Simulation summary

A substitutional Pd impurity at the Ru site in B20 GeRu (substituted fraction x = 1/16) was studied in r²SCAN, where its a-axis lattice constant equals 4.862 Å, its mean dopant-site bond length (CN = 13) equals 2.800 Å and its relative change in volume per atom equals 0.512 %.